According to DD-RSH-CAM, an Er dopant on a C site in 4H-silicon carbide (at the 2a Wyckoff position with 4 Si nearest neighbours, average distance 1.89 Å) (remark: this method missed its lab check; 4f levels left out) has a (4+/3+) thermodynamic transition level above the valence band edge of 0.65 eV, a (4+/3+) thermodynamic transition level below the conduction band edge of 2.69 eV, a (3+/2+) thermodynamic transition level above the valence band edge of 1.34 eV, a (3+/2+) thermodynamic transition level below the conduction band edge of 2.00 eV, a (2+/+) thermodynamic transition level above the valence band edge of 2.06 eV and a (2+/+) thermodynamic transition level below the conduction band edge of 1.28 eV.

At the r2SCAN with HSE06 band edges level, Cd on Si's site in zinc-blende GeSi (F-43m) (remark: a charge may not be stable) shows a (−/2−) thermodynamic transition level above the valence band edge of 0.81 eV and a (−/2−) thermodynamic transition level below the conduction band edge of 0.28 eV.

According to DD-RSH-CAM, Ti at an interstitial site in ordered Ga0.125Al0.875N (#8) (chemically ordered alloy) (remark: a lower state may be missing; less sure for a partly filled d or f shell; this method missed its lab check) has a (4+/3+) thermodynamic transition level above the valence band edge of 1.24 eV, a (4+/3+) thermodynamic transition level below the conduction band edge of 4.75 eV, a (3+/2+) thermodynamic transition level above the valence band edge of 2.53 eV, a (3+/2+) thermodynamic transition level below the conduction band edge of 3.45 eV, a (2+/+) thermodynamic transition level above the valence band edge of 4.55 eV and a (2+/+) thermodynamic transition level below the conduction band edge of 1.44 eV.

According to PBEsol on r2SCAN geometries, an Al atom inserted into amorphous Al2SiO5 (averaged over the lowest-energy site in each cell) (remark: not checked against measurements; a learned potential made the glass; a charge between them is left out, as it didn't stay on the guest) has a (3+/+) thermodynamic transition level above the valence band edge of 2.29 eV.

At the HSE06 level, S_i within the layer of freestanding monolayer MoS2 (2H phase) under a biaxial compressive strain of 2% (remark: the same atoms are lower as another defect; such values missed their lab check) shows a (2+/+) thermodynamic transition level above the valence band edge of -0.33 eV, a (2+/+) thermodynamic transition level below the conduction band edge of 2.83 eV, a charge-state transition energy E(+2/+1) on the absolute vacuum scale of -6.61 eV, a (+/0) thermodynamic transition level above the valence band edge of 0.97 eV, a donor ionization energy (+/0) of 1.53 eV and a charge-state transition energy E(+1/0) on the absolute vacuum scale of -5.31 eV.

According to DD-RSH-CAM, W at an interstitial site in ordered Hf0.5Zr0.5O2 (#2) (chemically ordered alloy) (remark: a lower state may be missing; spin-orbit coupling matters here, and is left out; less sure for a partly filled d or f shell; an unsure finite-size correction; this method missed its lab check) has a (6+/5+) thermodynamic transition level above the valence band edge of 1.58 eV and a (6+/5+) thermodynamic transition level below the conduction band edge of 4.93 eV.

According to r2SCAN+rVV10 on r2SCAN geometries, an additional potassium atom in an a-C:H matrix with 36 atomic percent hydrogen (averaged over the lowest-energy site in each cell) (remark: not checked against measurements; the glass is a bond-switching model; charge or spin leaves the guest in some cells; an electronic state is unsure) has a (+/0) thermodynamic transition level above the valence band edge of 1.68 eV.

At the rev-vdW-DF2 level, O on B's site beside an adatom of H in free-standing monolayer h-BN (remark: the same atoms are lower as another defect; such values missed their lab check) shows a (+/0) thermodynamic transition level above the valence band edge of -0.55 eV, a charge-state transition energy E(+1/0) on the absolute vacuum scale of -6.52 eV, an acceptor ionization energy (0/−) of 3.28 eV and a charge-state transition energy E(0/-1) on the absolute vacuum scale of -2.69 eV.

According to r2SCAN+rVV10, Zn on W's site in free-standing monolayer 2H-WSe2 (remark: such values missed their lab check) has a (+/0) thermodynamic transition level above the valence band edge of 0.01 eV, a donor ionization energy (+/0) of 1.69 eV, a charge-state transition energy E(+1/0) on the absolute vacuum scale of -5.33 eV, an acceptor ionization energy (0/−) of 0.81 eV, a (0/−) thermodynamic transition level below the conduction band edge of 0.89 eV and a charge-state transition energy E(0/-1) on the absolute vacuum scale of -4.53 eV.

At the DD-RSH-CAM level, P on W's site in 2H-WS2 (P63/mmc) (remark: this method missed its lab check) shows an acceptor ionization energy (0/−) of 0.35 eV and a (0/−) thermodynamic transition level below the conduction band edge of 1.27 eV.

At the rev-vdW-DF2 level, substitutional Sn on the In site in freestanding InSe monolayer (remark: a carrier spreads over the cell; such values missed their lab check) shows a (+/0) thermodynamic transition level above the valence band edge of 1.05 eV, a donor ionization energy (+/0) of 0.41 eV, a charge-state transition energy E(+1/0) on the absolute vacuum scale of -5.10 eV, an acceptor ionization energy (0/−) of 1.71 eV, a (0/−) thermodynamic transition level below the conduction band edge of -0.25 eV and a charge-state transition energy E(0/-1) on the absolute vacuum scale of -4.45 eV.

At the r2SCAN level, a Pt dopant on a Ga site in gallium nitride (total magnetization (μB): 2 for q = +1, 3 for q = 0) (remark: this method missed its lab check) shows a (+/0) thermodynamic transition level above the valence band edge of 0.63 eV and a donor ionization energy (+/0) of 1.74 eV.

According to DD-RSH-CAM, Co at an interstitial site in bromellite (beryllium oxide) (remark: a lower state may be missing; less sure for a partly filled d or f shell; a charge may not be stable; the host's gap may be too wide; this method missed its lab check) has an acceptor ionization energy (0/−) of 9.70 eV, a (0/−) thermodynamic transition level below the conduction band edge of 1.97 eV, a (−/2−) thermodynamic transition level above the valence band edge of 9.80 eV and a (−/2−) thermodynamic transition level below the conduction band edge of 1.87 eV.

According to r2SCAN with HSE06 band edges, C at an interstitial site in α-calcium fluoride (remark: a lower state may be missing; the host's gap may be too narrow) has a (−/2−) thermodynamic transition level above the valence band edge of 7.25 eV and a (−/2−) thermodynamic transition level below the conduction band edge of 2.20 eV.

According to r2SCAN+rVV10 on r2SCAN geometries, an extra Bi atom in hydrogenated amorphous silicon carbonitride (SiCN:H) with 39% H (mean over cells' lowest sites) (remark: not checked against measurements; the glass is a bond-switching model) has a (2+/+) thermodynamic transition level above the valence band edge of 0.21 eV, a (+/0) thermodynamic transition level above the valence band edge of 0.99 eV and an acceptor ionization energy (0/−) of 2.28 eV.

According to HISS, a Pt dopant on a Ga site in IGZO (#10) (ordered cation arrangement, net magnetization 0 μB (q = +1), 1 μB (q = 0)) (remark: this method missed its lab check) has a (+/0) thermodynamic transition level above the valence band edge of 1.71 eV and a donor ionization energy (+/0) of 2.33 eV.

According to r2SCAN with HSE06 band edges + a hydrogenic model with r2SCAN's band mass, a C dopant on a Ga site in alpha-gallium oxide (remark: the host's gap may be too narrow; this method missed its lab check) has a (+/0) thermodynamic transition level above the valence band edge of 4.62 eV and a donor ionization energy (+/0) of 0.02 eV.

According to HSE06, the Sb–H complex (Sb(Si)–H(i)) in silicon (total magnetization (μB): 0 for q = +2, 1 for q = +1) (remark: one charge is never the lowest (negative U); the pair isn't bound at some charges) has a (2+/+) thermodynamic transition level above the valence band edge of 0.65 eV and a (2+/+) thermodynamic transition level below the conduction band edge of 0.49 eV.

According to HSE06, substitutional Re in carbon (#227) (energetically preferred configuration in each charge state) has a (+/0) thermodynamic transition level above the valence band edge of 1.53 eV, a pressure coefficient of the energy separation from the VBM up to the (+1/0) level of 0 meV/GPa and a pressure coefficient of the depth of the (+1/0) charge transition level below the conduction band edge of 5 meV/GPa.

At the r2SCAN+rVV10 + SOC level, Pt-substitutional Re in freestanding ML 1T-PtSe2 (remark: such values missed their lab check) shows a (+/0) thermodynamic transition level above the valence band edge of -0.22 eV, a donor ionization energy (+/0) of 1.61 eV, a charge-state transition energy E(+1/0) on the absolute vacuum scale of -5.97 eV, an acceptor ionization energy (0/−) of 1.48 eV, a (0/−) thermodynamic transition level below the conduction band edge of -0.08 eV and a charge-state transition energy E(0/-1) on the absolute vacuum scale of -4.27 eV.

At the HISS level, Ti at an interstitial site in germanium (total magnetization (μB): 2 for q = +2, 3 for q = +1) (remark: this method missed its lab check) shows a (2+/+) thermodynamic transition level above the valence band edge of 0.33 eV and a (2+/+) thermodynamic transition level below the conduction band edge of 0.73 eV.

At the HSE06 level, a B dopant on a Se site in GeAsSe (#52) (remark: a charge may not be stable) shows a (−/3−) thermodynamic transition level above the valence band edge of 2.20 eV and a (−/3−) thermodynamic transition level below the conduction band edge of 0.11 eV.

According to r2SCAN, the Mg–vacancy complex (Mg(Si)–V(O)) in α-quartz silica (#154) (energetically preferred configuration in each charge state) (remark: its two charges lie on unlike sites or axes; not checked against measurements) has an acceptor ionization energy (0/−) of 4.00 eV, a pressure coefficient of the energy separation from the VBM up to the (0/-1) level of 51 meV/GPa and a pressure coefficient of the depth of the (0/-1) charge transition level below the conduction band edge of 42 meV/GPa.

According to G0W0@r2SCAN + r2SCAN relaxation energies, Ag at an interstitial site in monoclinic zirconia (#14) (remark: a lower state may be missing; less sure for a partly filled d or f shell; the host's gap may be too narrow; not converged with the cell's size; not checked against measurements) has a (2+/+) thermodynamic transition level above the valence band edge of 1.45 eV and a (+/−) thermodynamic transition level above the valence band edge of 4.64 eV.